First-principles data

At the r2SCAN with HSE06 band edges level, N on Ge's site in antifluorite Mg2Ge (space group Fm-3m) shows a transition level ε(0/+1) measured from the VBM of 0.41 eV and a donor ionization energy (0/+1) of 0.11 eV. According to r2SCAN with HSE06 band edges, a substitutional magnesium impurity at the praseodymium site in Ho3PrS6 (space group P2_1/m) (remark: 4f levels left out) has a transition level ε(-1/+1) measured from the VBM of 0.47 eV and a transition level ε(-1/+1) measured down from the CBM of 1.32 eV. At the DFT-HSE06 level, a bismuth interstitial in Bi3LaSe6 (space group P2_1/m) (remark: further charges may be stable) shows a transition level ε(+2/+3) measured from the VBM of 0.98 eV, a transition level ε(+2/+3) measured down from the CBM of 0.59 eV, a transition level ε(+1/+2) measured from the VBM of 1.00 eV, a transition level ε(+1/+2) measured down from the CBM of 0.57 eV, a transition level ε(0/+1) measured from the VBM of 1.57 eV and a donor ionization energy (0/+1) of 0.00 eV. At the DFT-HSE06 level, F on O's site in Ti3GeO8 (space group C222) (site 8l at 0.25 0.46 0.75) (remark: further charges may be stable) shows a transition level ε(0/+1) measured from the VBM of 3.74 eV and a donor ionization energy (0/+1) of 0.22 eV. At the r2SCAN with HSE06 band edges level, a vacancy on the gallium sublattice in Ga2SrGe2O8 (space group P2_1/c) (Wyck. 4e, frac. coords [0.43, 0.08, 0.73]) (remark: further charges may be stable) shows a transition level ε(+1/+2) measured from the VBM of 1.17 eV, a transition level ε(+1/+2) measured down from the CBM of 3.98 eV, a transition level ε(0/+1) measured from the VBM of 2.07 eV, a donor ionization energy (0/+1) of 3.08 eV, an acceptor ionization energy (-1/0) of 2.17 eV and a transition level ε(-1/0) measured down from the CBM of 2.98 eV. At the r2SCAN with HSE06 band edges level, a vacancy on the tellurium sublattice in AlScTeO6 (space group P-31c) (remark: further charges may be stable) shows a transition level ε(0/+1) measured from the VBM of 1.93 eV, a donor ionization energy (0/+1) of 3.36 eV, an acceptor ionization energy (-1/0) of 2.62 eV, a transition level ε(-1/0) measured down from the CBM of 2.68 eV, a transition level ε(-2/-1) measured from the VBM of 2.63 eV and a transition level ε(-2/-1) measured down from the CBM of 2.67 eV. According to DD-RSH-CAM, a vacancy on the oxygen sublattice in Y2SrSi3O10 (space group P-1) (atomic position 2i: 0.03, 0.71, 0.04) has a transition level ε(0/+2) measured from the VBM of 4.77 eV, a transition level ε(0/+2) measured down from the CBM of 4.08 eV, an acceptor ionization energy (-1/0) of 8.14 eV and a transition level ε(-1/0) measured down from the CBM of 0.71 eV. At the DFT-r2SCAN level, a substitutional magnesium impurity at the zirconium site adjacent to a substitutional yttrium impurity at the zirconium site in monoclinic ZrO2 (space group P2_1/c) shows an acceptor ionization energy (-1/0) of 0.45 eV and a transition level ε(-3/-1) measured from the VBM of 0.80 eV. According to r2SCAN with HSE06 band edges, a substitutional lead impurity at the bismuth site in Bi2NdO4Br (space group P4/mmm) (remark: 4f levels left out) has an acceptor ionization energy (-1/0) of 0.67 eV and a transition level ε(-1/0) measured down from the CBM of 1.47 eV. According to r2SCAN with HSE06 band edges, S vacancy in Cu2AlBS4 (space group I-4) has a transition level ε(0/+2) measured from the VBM of 0.72 eV, a transition level ε(0/+2) measured down from the CBM of 2.28 eV, an acceptor ionization energy (-1/0) of 2.31 eV, a transition level ε(-1/0) measured down from the CBM of 0.69 eV, a transition level ε(-2/-1) measured from the VBM of 2.77 eV and a transition level ε(-2/-1) measured down from the CBM of 0.23 eV. At the DD-RSH-CAM level, a vacancy on the oxygen sublattice in HfOS (space group P2_13) (remark: further charges may be stable) shows a transition level ε(+1/+2) measured from the VBM of 2.15 eV, a transition level ε(+1/+2) measured down from the CBM of 2.21 eV, a transition level ε(0/+1) measured from the VBM of 2.63 eV and a donor ionization energy (0/+1) of 1.73 eV. At the r2SCAN with HSE06 band edges level, hydrogen at an interstitial site in chalcopyrite AlAgSe2 (remark: further charges may be stable) shows a transition level ε(-1/+1) measured from the VBM of 1.41 eV and a transition level ε(-1/+1) measured down from the CBM of 0.90 eV. At the DFT-HSE06 level, a substitutional oxygen impurity at the nitrogen site adjacent to a vacancy on the nitrogen sublattice in 2H-AlN shows a transition level ε(-2/-1) measured from the VBM of 5.17 eV and a transition level ε(-2/-1) measured down from the CBM of 0.42 eV. At the r2SCAN with HSE06 band edges level, interstitial F in YAlF6 (space group Fm-3m) shows a transition level ε(0/+1) measured from the VBM of 0.75 eV, a donor ionization energy (0/+1) of 8.81 eV, an acceptor ionization energy (-1/0) of 2.98 eV and a transition level ε(-1/0) measured down from the CBM of 6.58 eV. At the DFT-HSE06 level, a substitutional silicon impurity at the aluminum site in Al2Ba3F12 (space group Pnnm) shows a transition level ε(-1/+1) measured from the VBM of 7.04 eV and a transition level ε(-1/+1) measured down from the CBM of 2.17 eV. According to r2SCAN with HSE06 band edges, a vacancy on the nitrogen sublattice in AlInN2 (space group I-42d) (remark: further charges may be stable) has a transition level ε(+2/+3) measured from the VBM of 0.41 eV, a transition level ε(+2/+3) measured down from the CBM of 2.13 eV, a transition level ε(+1/+2) measured from the VBM of 0.59 eV, a transition level ε(+1/+2) measured down from the CBM of 1.95 eV, a transition level ε(0/+1) measured from the VBM of 2.51 eV and a donor ionization energy (0/+1) of 0.03 eV. At the r2SCAN with HSE06 band edges level, a substitutional potassium impurity at the barium site in benitoite-type BaSi4O9 (remark: further charges may be stable) shows an acceptor ionization energy (-1/0) of 1.28 eV and a transition level ε(-1/0) measured down from the CBM of 4.90 eV. According to DFT-HSE06, a molybdenum interstitial in Y2MoO12Se3 (space group P-1) has a transition level ε(+1/+2) measured from the VBM of 2.36 eV, a transition level ε(+1/+2) measured down from the CBM of 1.83 eV, a transition level ε(-1/+1) measured from the VBM of 3.34 eV and a transition level ε(-1/+1) measured down from the CBM of 0.84 eV. According to r2SCAN+rVV10 with HSE06 band edges, a substitutional nickel impurity at the gallium site in GaPoBr (space group P2_1/c) (remark: further charges may be stable) has a transition level ε(0/+1) measured from the VBM of 0.16 eV, a donor ionization energy (0/+1) of 2.04 eV, an acceptor ionization energy (-1/0) of 0.71 eV, a transition level ε(-1/0) measured down from the CBM of 1.48 eV, a transition level ε(-2/-1) measured from the VBM of 2.19 eV and a transition level ε(-2/-1) measured down from the CBM of 0.00 eV. According to DFT-HSE06, a substitutional calcium impurity at the gallium site adjacent to lithium at an interstitial site in wurtzite GaN (space group P6_3mc) has a transition level ε(0/+1) measured from the VBM of 0.28 eV and a donor ionization energy (0/+1) of 2.92 eV. According to DFT-r2SCAN, a substitutional strontium impurity at the hafnium site in monoclinic HfO2 (space group P2_1/c) (remark: the host may rearrange around Sr_Hf(0)) has a transition level ε(-2/0) measured from the VBM of 0.41 eV. At the r2SCAN with HSE06 band edges level, a substitutional cobalt impurity at the tantalum site in TaInSr2O6 (space group C2/m) shows a transition level ε(+2/+3) measured from the VBM of 0.64 eV, a transition level ε(+2/+3) measured down from the CBM of 5.09 eV, a transition level ε(+1/+2) measured from the VBM of 0.72 eV, a transition level ε(+1/+2) measured down from the CBM of 5.00 eV, a transition level ε(0/+1) measured from the VBM of 0.98 eV and a donor ionization energy (0/+1) of 4.74 eV. At the DFT-HSE06 level, a phosphorus-on-aluminum antisite defect in AlInP2 (space group I-42d) shows a transition level ε(+1/+2) measured from the VBM of 1.32 eV, a transition level ε(+1/+2) measured down from the CBM of 1.04 eV, a transition level ε(0/+1) measured from the VBM of 1.36 eV, a donor ionization energy (0/+1) of 1.00 eV, an acceptor ionization energy (-1/0) of 2.27 eV and a transition level ε(-1/0) measured down from the CBM of 0.09 eV. At the DFT-HSE06 level, a substitutional sodium impurity at the tungsten site in 2H-WSe2 (space group P6_3/mmc) shows an acceptor ionization energy (-1/0) of 0.48 eV, a transition level ε(-1/0) measured down from the CBM of 1.04 eV, a transition level ε(-2/-1) measured from the VBM of 0.97 eV and a transition level ε(-2/-1) measured down from the CBM of 0.55 eV.